When magnesium zirconium nickel antimonide (MgZrNi2Sb2) (I-42d) is calculated with r2SCAN, the absolute value of eQV_zz/h at the zirconium nucleus is 0.797 MHz, the highest nuclear quadrupole resonance frequency of zirconium is 0.239 MHz, the principal component of the electric field gradient at the nickel site is 2.12 ×10²¹ V/m², the electric field gradient asymmetry η at the nickel nucleus is 0.27, the absolute value of eQV_zz/h at the nickel nucleus is 8.30 MHz and the highest nuclear quadrupole resonance frequency of nickel is 4.20 MHz.
When BaMg3Ni intermetallic (Pm-3m) is calculated with r2SCAN, the orbital-resolved DOS at E_F for Ba 5d (eV⁻¹ per Ba atom) is 1.38 and the orbital-resolved DOS at E_F for Ni 3d (eV⁻¹ per Ni atom) is 0.28.
When Sr2ZnBi2 intermetallic (Pbcm) is calculated with r2SCAN shifted to the HSE06 gap with spin–orbit coupling, the theoretical absorption onset relative to the band gap is 0.02 eV, the direct absorption onset at α = 10 μm⁻¹ is 1.32 eV, the absorption coefficient at 589 nm from direct transitions is 44 per μm and the η_max of an ideal 0.5 μm thick solar cell (direct transitions only) is 3.1 %.
When thallium yttrium vanadium oxide (TlYV2O8) (I-4m2) is calculated with r2SCAN, the average net Bader charge per Tl atom is 1.83 e, the average net Bader charge per Y atom is 2.31 e, the average net Bader charge per V atom is 2.27 e and the average net Bader charge per O atom is -1.08 e.
When cesium strontium chromium fluoride (CsSr2Cr2F11) (I4/mmm) is calculated with r2SCAN+U, the in-plane (ab) electron effective mass is 8.4 mₑ and the electron effective mass m_e* along the c direction is 2.8 mₑ.
We ran r2SCAN on Ti2Ir3Zn2 intermetallic (C2/m) and found that its volume-specific absorption cross-section σ_abs/V of a small sphere in H₂O (400–700 nm) is 8.4 μm²/μm³ and its volume-specific absorption cross-section σ_abs/V of a small sphere in H₂O (700–1350 nm) is 3.9 μm²/μm³.
We ran HSE06 on B2TeO6 (P2_1/c) and found that its theoretical minimum direct energy gap is 5.26 eV, its theoretical band gap in the presence of spin-orbit coupling is 5.24 eV and its theoretical SOC-corrected minimum direct gap is 5.26 eV.
We ran r2SCAN on Cu3In (Pmmn) and found that its volume-specific absorption cross-section σ_abs/V of a small sphere in H₂O (400–700 nm) is 25 μm²/μm³ and its volume-specific absorption cross-section σ_abs/V of a small sphere in H₂O (700–1350 nm) is 1.1 μm²/μm³.
When potassium scandium selenide (KScSe2) (R-3m) is calculated with r2SCAN+rVV10, the theoretical minimum direct energy gap is 2.35 eV.
When Mn6CoRu intermetallic (Cmmm) is calculated with r2SCAN, the bare intraband plasma frequency ħω_p is 3.05 eV, the minimum unscreened ħω_p over polarizations is 2.76 eV, the position of the lowest plasmon resonance is 13.19 eV, the solar absorptivity of the opaque material is 44 %, the VLT (10 nm film) is 16 % and the width of the hyperbolic region is 0.00 eV.
When MnCoRuSb (F-43m) is calculated with r2SCAN, the orbital-resolved DOS at E_F for Mn 3d (eV⁻¹ per Mn atom) is 0.19, the orbital-resolved DOS at E_F for Co 3d (eV⁻¹ per Co atom) is 0.16, the orbital-resolved DOS at E_F for Ru 4d (eV⁻¹ per Ru atom) is 0.60, the orbital-resolved DOS at E_F for Sb 5s (eV⁻¹ per Sb atom) is 0.015 and the orbital-resolved DOS at E_F for Sb 5p (eV⁻¹ per Sb atom) is 0.15.
We ran r2SCAN on yttrium copper aluminum silicide (Y3CuAl3Si2) (P-62m) and found that its shear elastic modulus is 61.6 GPa, its Young's modulus is 151 GPa, its Poisson's ratio ν is 0.23, its density is 4.50 g/cc, its hydrostatic bulk modulus is 92.4 GPa and its elastic anisotropy (universal index) is 0.55.
We ran r2SCAN with spin–orbit coupling on InSbO3 (R3m) and found that its spin-orbit-induced spin splitting in the valence band is 10 meV, its CB spin splitting is 0.00 meV and its SOC-induced spin-splitting parameter α (conduction band) is 0.10 eV Å.
We ran r2SCAN on IrSi3P3 (P1) and found that its energy above the convex hull is 114 meV atom⁻¹, its energy of cohesion is 4.89 eV/atom, its density is 5.25 g/cc and its spin-orbit-corrected formation energy per atom is -0.414 eV/atom.
When yttrium scandium zirconium nitride (YSc3Zr2N6) (C2/m) is calculated with r2SCAN, the elastic stiffness constant C11 is 433 GPa, the elastic stiffness constant C12 is 108 GPa, the elastic stiffness constant C13 is 108 GPa, the elastic stiffness constant C22 is 437 GPa, the elastic stiffness constant C23 is 114 GPa and the elastic stiffness constant C33 is 434 GPa.
We ran r2SCAN+rVV10 on barium gold antimonide (Ba2AuSb3) (Fmmm) and found that its bare intraband plasma frequency ħω_p is 2.48 eV, its minimum unscreened ħω_p over polarizations is 1.35 eV, its position of the lowest plasmon resonance is 10.60 eV, its solar absorptivity of the opaque material is 56 %, its VLT (10 nm film) is 29 % and its width of the hyperbolic region is 0.00 eV.
When yttrium cobalt chloride (Y6CoCl10) (P-1) is calculated with r2SCAN+rVV10, the effective mass of electrons is 21.00 mₑ.
We ran r2SCAN on Ag13Au3 intermetallic (Amm2) and found that its D(E_F) is 0.24 per eV per atom.
We ran r2SCAN+rVV10 on the 121Sb Mössbauer parameters of SrSb3Se6 (P2_1/m) and found that its average isomer shift relative to InSb is -5.76 mm/s.
When lanthanum yttrium zinc germanide (LaYZn2Ge2) (P6_3/mmc) is calculated with r2SCAN, the orbital-resolved DOS at E_F for La 5d (eV⁻¹ per La atom) is 0.70, the orbital-resolved DOS at E_F for La 4f (eV⁻¹ per La atom) is 0.060, the orbital-resolved DOS at E_F for Y 4d (eV⁻¹ per Y atom) is 1.14, the orbital-resolved DOS at E_F for Zn 3d (eV⁻¹ per Zn atom) is 0.012, the orbital-resolved DOS at E_F for Ge 4s (eV⁻¹ per Ge atom) is 0.010 and the orbital-resolved DOS at E_F for Ge 4p (eV⁻¹ per Ge atom) is 0.12.
When La2Ti2O7 (P21) is calculated with r2SCAN, the effective mass of electrons is 2.10 mₑ.
We ran r2SCAN on SrZnSn (P63/mmc) and found that its average volume per atom is 28.2 A^3/atom.
We ran r2SCAN on Pd5In intermetallic (Cmmm) and found that its D(E_F) is 0.77 per eV per atom.
We ran r2SCAN on Ti2PdCu3Al2 intermetallic (P-4m2) and found that its interband part of Im ε(ω) at a photon energy of 0.5 eV is 43, its interband part of Im ε(ω) at a photon energy of 0.75 eV is 32, its interband part of Im ε(ω) at a photon energy of 1 eV is 30, its interband part of Im ε(ω) at a photon energy of 1.25 eV is 28, its interband part of Im ε(ω) at a photon energy of 1.5 eV is 20 and its interband part of Im ε(ω) at a photon energy of 2 eV is 13.